Computed values

According to LAK on r²SCAN geometries, an O atom (bonded to 3 In and 1 Zn; 2.02 Å from the defect) at interstitial H (charge -1; as a hydroxyl; nearest metals Ga at 2.3 Å, In at 2.6 Å, In at 2.8 Å, In at 2.8 Å and Ga at 3.0 Å) in a-In–Ga–Zn–O with cation ratio In:Ga:Zn = 3:1:2 (remark: such values missed their lab check; a learned potential made the glass; it may ionize in a larger cell; metals trap two of the electrons, and in HSE06 such forms are almost never as stable as charge +1) has a quadrupole coupling C_Q of ¹⁷O of 3.45 MHz.
According to LAK on r²SCAN geometries, a Ga atom (neighbours O at 1.85, 1.89, 2.04 and 2.12 Å; H at 1.68 Å; nearest metal Zn at 2.92 Å; 1.68 Å from the defect) at an O vacancy holding one H (charge 0; as H on metal; the missing O was bonded to 1 Ga and 3 Zn; nearest metals Ga at 2.0 Å, Zn at 2.0 Å, Zn at 2.5 Å, Zn at 2.5 Å and Zn at 2.8 Å) in amorphous Ga-Zn oxide (Ga:Zn = 1:2) (remark: not checked against measurements; a learned potential made the glass; the isotropic part lacks core polarization; this form is never the stable one in HSE06) has an isotropic ⁶⁹Ga hyperfine coupling of 39.7 MHz, a principal ⁶⁹Ga hyperfine value (smallest in size) of 35.8 MHz, a principal ⁶⁹Ga hyperfine value (middle in size) of 36.0 MHz and a principal ⁶⁹Ga hyperfine value (largest in size) of 47.1 MHz.